DFT results

formula; symmetry; system; method; height of H above the film's highest atom [Å]; shortest distance from adsorbed H to Os [Å]
Os; P63/mmc; free-standing 1.08 nm thick (0001) film, 5 atomic layers, with 7.7 H atoms/nm² adsorbed in an ordered layer on the top face; r2SCAN; 1.07; 1.90